Relaxed structures from a DFT study of IrF6 adsorbed on Al/Ir-terminated IrAl(110) precovered with 6.8 CH3 per nm²

They can include metastable forms and reference structures, such as a clean host or a free molecule. Learned potentials proposed many of the starting structures, and made any amorphous part.

A slab (Al32C7F6H21Ir33), relaxed in rev-vdW-DF2 with the first 32 atoms held:
99
Lattice="10.4141 0 0 -3.4714 9.8185 0 0 0 25" pbc="T T F"
Ir 0.868 1.227 6
Al 3.471 1.227 6
Ir 6.075 1.227 6
Al 8.678 1.227 6
Al 0 3.682 6
Ir 2.603 3.682 6
Al 5.207 3.682 6
Ir 7.81 3.682 6
Ir -0.868 6.136 6
Al 1.736 6.136 6
Ir 4.339 6.136 6
Al 6.943 6.136 6
Al -1.736 8.591 6
Ir 0.868 8.591 6
Al 3.471 8.591 6
Ir 6.075 8.591 6
Al 0 0 8.126
Ir 2.603 0 8.126
Al 5.207 0 8.126
Ir 7.81 0 8.126
Ir -0.868 2.455 8.126
Al 1.736 2.455 8.126
Ir 4.339 2.455 8.126
Al 6.943 2.455 8.126
Al -1.736 4.909 8.126
Ir 0.868 4.909 8.126
Al 3.471 4.909 8.126
Ir 6.075 4.909 8.126
Ir -2.603 7.364 8.126
Al 0 7.364 8.126
Ir 2.603 7.364 8.126
Al 5.207 7.364 8.126
Ir 0.837 1.242 10.204
Ir 6.052 1.242 10.188
Ir 2.596 3.684 10.202
Al 5.208 3.695 10.245
Ir 7.821 3.678 10.206
Ir -0.84 6.118 10.222
Al 6.965 6.137 10.246
Ir 4.311 6.155 10.187
Ir 0.854 8.592 10.221
Ir 6.063 8.604 10.226
Al 3.459 1.239 10.256
Al 8.677 1.223 10.287
Al -0.018 3.685 10.326
Al 1.718 6.147 10.311
Al -1.734 8.601 10.278
Al 3.46 8.601 10.267
Ir 6.112 4.896 12.235
Ir 2.638 0.066 12.284
Ir 4.397 2.486 12.334
Ir -2.516 7.314 12.255
Ir 4.343 9.795 12.303
Al 5.233 0.004 12.403
Al 1.736 2.439 12.444
Al 6.976 2.447 12.395
Ir 9.548 2.388 12.394
Ir 0.904 4.879 12.402
Al 3.499 4.92 12.404
Al 5.226 7.321 12.417
Ir 2.637 7.383 12.361
Al 0.051 7.363 12.73
Al 6.944 9.729 12.749
Al -1.705 4.878 12.79
C 2.076 0.903 14.229
C 5.295 5.518 14.155
C 7.049 0.514 14.279
F 6.767 8.83 14.331
H 2.113 1.995 14.454
C 4.575 2.565 14.487
H 4.302 5.148 14.48
F 8.302 5.217 14.501
H 5.302 6.574 14.488
C 2.838 7.41 14.52
F -0.19 7.744 14.47
H 6.052 0.147 14.585
H 7.077 1.573 14.586
C 9.578 2.216 14.557
C 0.95 4.855 14.562
H 1.166 0.553 14.717
H 2.909 0.496 14.813
H 5.503 3.043 14.822
H 6.023 5.042 14.82
H 3.757 7.909 14.838
H 9.363 1.203 14.907
H 4.535 1.563 14.926
H 3.746 3.145 14.921
H 1.819 4.285 14.934
H 2.847 6.399 14.928
H 4.299 9.808 14.92
H 0.133 2.511 14.963
H 8.827 2.891 14.991
H 0.049 4.406 14.973
H 1.014 5.866 14.959
H 1.987 7.935 14.97
Ir -2.13 7.294 15.202
F 6.676 6.884 16.144
F -1.951 8.873 16.234
F -1.026 6.325 16.389

A slab (Al32C7F6H21Ir33, net moment 0.9 μB), relaxed in rev-vdW-DF2 with the first 32 atoms held:
99
Lattice="10.4141 0 0 -3.4714 9.8185 0 0 0 25" pbc="T T F"
Ir 0.868 1.227 6
Al 3.471 1.227 6
Ir 6.075 1.227 6
Al 8.678 1.227 6
Al 0 3.682 6
Ir 2.603 3.682 6
Al 5.207 3.682 6
Ir 7.81 3.682 6
Ir -0.868 6.136 6
Al 1.736 6.136 6
Ir 4.339 6.136 6
Al 6.943 6.136 6
Al -1.736 8.591 6
Ir 0.868 8.591 6
Al 3.471 8.591 6
Ir 6.075 8.591 6
Al 0 0 8.126
Ir 2.603 0 8.126
Al 5.207 0 8.126
Ir 7.81 0 8.126
Ir -0.868 2.455 8.126
Al 1.736 2.455 8.126
Ir 4.339 2.455 8.126
Al 6.943 2.455 8.126
Al -1.736 4.909 8.126
Ir 0.868 4.909 8.126
Al 3.471 4.909 8.126
Ir 6.075 4.909 8.126
Ir -2.603 7.364 8.126
Al 0 7.364 8.126
Ir 2.603 7.364 8.126
Al 5.207 7.364 8.126
Ir 0.88 1.219 10.197
Ir 6.068 1.227 10.215
Ir 2.597 3.688 10.186
Ir 7.83 3.668 10.206
Ir -0.869 6.143 10.216
Ir 4.367 6.117 10.196
Ir 0.884 8.58 10.241
Ir 6.067 8.595 10.186
Al 3.487 1.205 10.291
Al 8.675 1.231 10.28
Al -0.005 3.684 10.28
Al 5.219 3.681 10.281
Al 1.728 6.149 10.295
Al 6.948 6.127 10.281
Al -1.71 8.584 10.291
Al 3.456 8.594 10.295
Ir 2.579 0.018 12.313
Ir 4.303 2.494 12.348
Ir 9.512 2.48 12.313
Ir 6.054 4.925 12.347
Ir 2.591 7.373 12.324
Ir 7.762 7.386 12.348
Ir 7.8 0.02 12.363
Al 10.368 0.014 12.39
Al 1.708 2.494 12.39
Al 6.914 2.461 12.414
Ir 0.847 4.913 12.363
Al 3.454 4.939 12.42
Al 8.663 4.934 12.415
Al 5.172 7.371 12.421
Al 5.209 0.026 12.757
Al -0.024 7.354 12.756
C -0.022 1.859 14.222
C 3.373 6.821 14.309
C 6.667 4.493 14.399
H -0.014 0.793 14.517
H 0.987 2.204 14.517
C 4.01 2.768 14.48
C 0.954 4.768 14.527
C 7.406 7.573 14.48
C 4.502 9.788 14.527
F 2.345 0.185 14.552
H 3.369 5.756 14.607
H 4.375 7.184 14.608
F -0.027 7.471 14.57
F 1.628 9.81 14.571
H 6.634 3.434 14.709
H 7.657 4.871 14.709
H 4.009 3.815 14.811
H 6.416 7.232 14.811
H 7.957 0.993 14.919
H -0.711 2.348 14.926
H 3.107 2.282 14.863
H 1.713 4.057 14.88
H -0.016 4.439 14.919
H -2.843 8.585 14.863
H 5.427 9.312 14.879
H 4.855 2.277 14.976
H 5.924 5.023 15.013
H 1.182 5.743 14.957
H -2.267 6.935 14.975
H 2.663 7.322 14.985
H 3.661 9.246 14.958
Ir 0.15 9.1 15.81
F 1.453 8.177 16.847
F 3.777 0.839 16.885
F -1.267 8.434 16.884

A slab (Al32C7F6H21Ir33), relaxed in rev-vdW-DF2 with the first 32 atoms held:
99
Lattice="10.4141 0 0 -3.4714 9.8185 0 0 0 25" pbc="T T F"
Ir 0.868 1.227 6
Al 3.471 1.227 6
Ir 6.075 1.227 6
Al 8.678 1.227 6
Al 0 3.682 6
Ir 2.603 3.682 6
Al 5.207 3.682 6
Ir 7.81 3.682 6
Ir -0.868 6.136 6
Al 1.736 6.136 6
Ir 4.339 6.136 6
Al 6.943 6.136 6
Al -1.736 8.591 6
Ir 0.868 8.591 6
Al 3.471 8.591 6
Ir 6.075 8.591 6
Al 0 0 8.126
Ir 2.603 0 8.126
Al 5.207 0 8.126
Ir 7.81 0 8.126
Ir -0.868 2.455 8.126
Al 1.736 2.455 8.126
Ir 4.339 2.455 8.126
Al 6.943 2.455 8.126
Al -1.736 4.909 8.126
Ir 0.868 4.909 8.126
Al 3.471 4.909 8.126
Ir 6.075 4.909 8.126
Ir -2.603 7.364 8.126
Al 0 7.364 8.126
Ir 2.603 7.364 8.126
Al 5.207 7.364 8.126
Ir 0.885 1.22 10.226
Ir 6.069 1.236 10.206
Al 8.672 1.249 10.247
Ir 2.629 3.658 10.204
Ir 7.785 3.702 10.223
Ir -0.862 6.123 10.221
Ir 4.345 6.13 10.202
Ir 0.889 8.574 10.188
Al 3.484 8.597 10.245
Ir 6.102 8.571 10.187
Al 3.469 1.225 10.287
Al 0.009 3.686 10.278
Al 5.217 3.667 10.326
Al 1.752 6.129 10.256
Al 6.959 6.123 10.311
Al -1.722 8.584 10.267
Ir 7.785 0.031 12.236
Ir 9.475 2.521 12.257
Ir 0.921 4.963 12.284
Ir 2.614 7.429 12.334
Ir -0.888 9.816 12.304
Al 5.189 0.028 12.396
Al 10.367 0.004 12.418
Ir 4.28 2.434 12.394
Al 3.458 4.905 12.444
Ir 6.035 4.935 12.403
Ir -2.596 7.404 12.361
Al -0.006 7.388 12.401
Al 5.208 7.394 12.403
Al 1.653 2.424 12.749
Al -1.753 4.958 12.731
Al 6.906 2.474 12.79
C 1.903 4.711 14.228
C 5.166 9.291 14.159
F 0.867 1.962 14.333
C -0.133 9.281 14.284
F 7.364 2.204 14.501
F -1.313 4.86 14.47
H 2.92 5.112 14.452
C -2.641 7.609 14.519
C 2.623 7.624 14.486
H 5.144 8.232 14.485
H 6.16 9.648 14.494
C 4.114 2.411 14.556
C 6.003 4.971 14.562
H -0.15 8.22 14.591
H 0.857 9.659 14.591
H 1.881 3.736 14.716
H 7.946 0.005 14.821
H 1.242 5.359 14.813
H -2.472 8.641 14.836
H 2.763 8.658 14.821
H 3.229 1.875 14.91
H 5.165 5.587 14.935
H 3.446 7.036 14.921
H 1.692 7.251 14.923
H 6.815 7.285 14.928
H -0.867 9.791 14.922
H 4.999 1.923 14.989
H 4.076 3.423 14.96
H 5.899 3.97 14.975
H 6.928 5.385 14.958
H -1.865 6.979 14.97
Ir 9.326 2.881 15.204
F 9.477 1.228 16.146
F 0.342 3.577 16.235
F 8.045 3.598 16.39

A slab (Al32C7F6H21Ir33), relaxed in rev-vdW-DF2 with the first 32 atoms held:
99
Lattice="10.4141 0 0 -3.4714 9.8185 0 0 0 25" pbc="T T F"
Ir 0.868 1.227 6
Al 3.471 1.227 6
Ir 6.075 1.227 6
Al 8.678 1.227 6
Al 0 3.682 6
Ir 2.603 3.682 6
Al 5.207 3.682 6
Ir 7.81 3.682 6
Ir -0.868 6.136 6
Al 1.736 6.136 6
Ir 4.339 6.136 6
Al 6.943 6.136 6
Al -1.736 8.591 6
Ir 0.868 8.591 6
Al 3.471 8.591 6
Ir 6.075 8.591 6
Al 0 0 8.126
Ir 2.603 0 8.126
Al 5.207 0 8.126
Ir 7.81 0 8.126
Ir -0.868 2.455 8.126
Al 1.736 2.455 8.126
Ir 4.339 2.455 8.126
Al 6.943 2.455 8.126
Al -1.736 4.909 8.126
Ir 0.868 4.909 8.126
Al 3.471 4.909 8.126
Ir 6.075 4.909 8.126
Ir -2.603 7.364 8.126
Al 0 7.364 8.126
Ir 2.603 7.364 8.126
Al 5.207 7.364 8.126
Ir 0.848 1.234 10.224
Al 3.444 1.217 10.197
Ir 6.082 1.221 10.169
Ir 2.579 3.69 10.201
Al 5.199 3.668 10.213
Ir 7.81 3.687 10.199
Ir 4.355 6.135 10.187
Ir 0.874 8.57 10.22
Al 8.695 1.226 10.268
Al 0.014 3.695 10.296
Ir -0.874 6.146 10.274
Al 6.947 6.119 10.321
Al 1.741 6.157 10.281
Al -1.761 8.545 10.341
Al 3.489 8.604 10.262
Ir 6.1 8.579 10.28
Ir 4.398 2.338 12.148
Ir 2.629 0.022 12.241
Ir 7.871 0.017 12.288
Ir 5.975 4.69 12.345
Al 3.475 4.927 12.34
Ir 2.702 7.403 12.348
Al 7.001 2.392 12.413
Ir -0.846 2.47 12.35
Al -1.689 4.843 12.414
Ir 0.958 4.965 12.366
Al 5.194 7.322 12.408
Al 1.806 9.787 12.43
Ir 7.698 7.159 12.526
Al 1.726 2.509 12.572
Al 0.072 7.411 12.649
Al 0.061 0.04 12.651
C 6.939 0.674 14.192
F 2.571 2.298 14.167
H -1.147 5.254 14.277
C -1.958 6.017 14.275
C 6.353 7.514 14.286
F 0.039 8.121 14.288
H 5.586 8.311 14.304
F 0.348 0.12 14.438
C 5.398 4.247 14.417
H 5.949 0.28 14.506
H 6.865 1.748 14.481
C 9.419 2.535 14.513
C 1.129 5.011 14.531
C 3.005 7.408 14.5
H 4.86 3.296 14.575
H 5.898 6.585 14.649
H 7.608 5.581 14.805
H 3.776 8.11 14.823
H 7.658 0.254 14.91
H 8.99 1.605 14.878
H 8.81 3.365 14.9
H 2.112 4.674 14.884
H 4.783 5.024 14.899
H 0.955 6.014 14.93
H 3.272 6.419 14.887
H -1.509 6.799 14.899
Ir 2.364 0.258 14.987
H 0.004 2.597 14.951
H 6.334 4.167 14.991
H 0.4 4.326 14.966
H 2.062 7.712 14.966
H 7.075 7.851 15.035
F 4.169 0.518 15.59
F -1.529 8.59 16.102
F 1.569 1.483 16.194

A slab (Al32C7F6H21Ir33), relaxed in rev-vdW-DF2 with the first 32 atoms held:
99
Lattice="10.4141 0 0 -3.4714 9.8185 0 0 0 25" pbc="T T F"
Ir 0.868 1.227 6
Al 3.471 1.227 6
Ir 6.075 1.227 6
Al 8.678 1.227 6
Al 0 3.682 6
Ir 2.603 3.682 6
Al 5.207 3.682 6
Ir 7.81 3.682 6
Ir -0.868 6.136 6
Al 1.736 6.136 6
Ir 4.339 6.136 6
Al 6.943 6.136 6
Al -1.736 8.591 6
Ir 0.868 8.591 6
Al 3.471 8.591 6
Ir 6.075 8.591 6
Al 0 0 8.126
Ir 2.603 0 8.126
Al 5.207 0 8.126
Ir 7.81 0 8.126
Ir -0.868 2.455 8.126
Al 1.736 2.455 8.126
Ir 4.339 2.455 8.126
Al 6.943 2.455 8.126
Al -1.736 4.909 8.126
Ir 0.868 4.909 8.126
Al 3.471 4.909 8.126
Ir 6.075 4.909 8.126
Ir -2.603 7.364 8.126
Al 0 7.364 8.126
Ir 2.603 7.364 8.126
Al 5.207 7.364 8.126
Ir 0.856 1.236 10.196
Ir 6.082 1.228 10.216
Ir 2.611 3.678 10.186
Ir 7.795 3.693 10.241
Ir -0.867 6.13 10.216
Ir 4.311 6.156 10.196
Ir 0.848 8.605 10.207
Ir 6.081 8.586 10.186
Al 3.474 1.224 10.28
Al 8.663 1.249 10.291
Al -0.026 3.689 10.291
Al 5.221 3.679 10.295
Al 1.73 6.147 10.281
Al 6.95 6.124 10.295
Al -1.731 8.59 10.279
Al 3.46 8.593 10.281
Ir -0.843 2.437 12.313
Ir 0.917 4.889 12.349
Ir 6.086 4.902 12.323
Ir 2.623 7.35 12.346
Ir -0.833 9.795 12.313
Ir 4.375 9.779 12.349
Al 1.781 2.441 12.391
Ir 4.35 2.435 12.362
Al 3.505 4.902 12.421
Al 0.015 7.339 12.416
Al 5.225 7.334 12.422
Ir -2.582 7.361 12.362
Al -3.444 9.78 12.39
Al 1.764 9.813 12.416
Al 6.941 2.428 12.755
Al -1.711 4.92 12.755
C 1.757 0.6 14.22
C 5.302 5.457 14.308
C 2.007 7.786 14.397
H 0.749 0.255 14.516
H 1.746 1.667 14.515
F -0.607 2.272 14.541
C 4.172 2.49 14.526
C 1.265 4.708 14.483
C 7.72 7.512 14.526
C 4.659 9.514 14.483
F 7.049 2.474 14.566
F 8.697 4.804 14.565
H 4.301 5.093 14.607
H 5.307 6.522 14.606
H 1.018 7.406 14.707
H 2.037 8.844 14.707
H 2.252 5.055 14.816
H 4.661 8.468 14.818
H 2.447 0.113 14.925
H 9.032 0.185 14.865
H 4.186 1.467 14.919
H 3.247 2.967 14.877
H 1.105 3.695 14.865
H -1.725 7.84 14.919
H 6.961 8.225 14.876
H 7.284 0.188 14.974
H 5.012 3.032 14.957
H 6.013 4.957 14.984
H 0.519 5.342 14.975
H 7.489 6.539 14.958
H 2.751 7.258 15.011
Ir 8.531 3.174 15.808
F 8.376 1.614 16.881
F -0.464 3.841 16.881
F 7.228 4.095 16.853

A slab (Al32C7H21Ir32), relaxed in rev-vdW-DF2 with the first 32 atoms held:
92
Lattice="10.4141 0 0 -3.4714 9.8185 0 0 0 25" pbc="T T F"
Ir 0.868 1.227 6
Al 3.471 1.227 6
Ir 6.075 1.227 6
Al 8.678 1.227 6
Al 0 3.682 6
Ir 2.603 3.682 6
Al 5.207 3.682 6
Ir 7.81 3.682 6
Ir -0.868 6.136 6
Al 1.736 6.136 6
Ir 4.339 6.136 6
Al 6.943 6.136 6
Al -1.736 8.591 6
Ir 0.868 8.591 6
Al 3.471 8.591 6
Ir 6.075 8.591 6
Al 0 0 8.126
Ir 2.603 0 8.126
Al 5.207 0 8.126
Ir 7.81 0 8.126
Ir -0.868 2.455 8.126
Al 1.736 2.455 8.126
Ir 4.339 2.455 8.126
Al 6.943 2.455 8.126
Al -1.736 4.909 8.126
Ir 0.868 4.909 8.126
Al 3.471 4.909 8.126
Ir 6.075 4.909 8.126
Ir -2.603 7.364 8.126
Al 0 7.364 8.126
Ir 2.603 7.364 8.126
Al 5.207 7.364 8.126
Ir 0.904 1.202 10.198
Ir 6.072 1.232 10.21
Ir 2.59 3.689 10.207
Ir 7.794 3.693 10.196
Ir -0.874 6.138 10.21
Ir 4.333 6.141 10.215
Ir 0.882 8.581 10.213
Ir 6.064 8.601 10.207
Al 3.479 1.224 10.303
Al 8.684 1.234 10.27
Al -0.005 3.675 10.27
Al 5.199 3.689 10.304
Al 1.731 6.133 10.326
Al 6.934 6.141 10.304
Al -1.73 8.585 10.303
Al 3.473 8.596 10.325
Ir 9.532 2.465 12.253
Al 0.02 0.011 12.412
Al 5.228 0.013 12.412
Ir 7.855 0.06 12.413
Al 1.732 2.433 12.413
Ir 4.341 2.453 12.388
Al 6.93 2.471 12.422
Ir 0.826 4.848 12.414
Al 3.455 4.915 12.414
Ir 6.048 4.928 12.388
Al 8.658 4.915 12.423
Al -0.005 7.34 12.412
Ir -2.602 7.362 12.387
Ir 2.596 7.369 12.44
Al 5.196 7.378 12.414
Ir -0.862 9.814 12.395
C 3.912 2.757 14.496
C 6.584 4.548 14.468
C 7.378 7.663 14.494
C -0.379 9.472 14.484
C 8.08 0.185 14.571
C 0.783 4.6 14.572
C 2.478 7.454 14.595
H 4.07 0.04 14.807
H 2.934 2.381 14.826
H 6.536 3.494 14.781
H 3.996 3.803 14.828
H 7.569 4.931 14.779
H 6.413 7.252 14.823
H -0.438 8.423 14.809
H -2.989 8.709 14.828
H 8.867 0.888 14.875
H 0.384 3.624 14.879
H 2.325 0.208 15.043
H 7.136 0.541 15.01
H 4.68 2.185 15.037
H 1.786 4.722 15.001
H 0.132 5.371 15.011
H 3.302 6.866 15.028
H 1.54 7.029 14.968
H -2.252 7.114 15.037
H 2.573 8.479 14.968
H 4.831 9.019 15
H 5.83 5.091 15.057
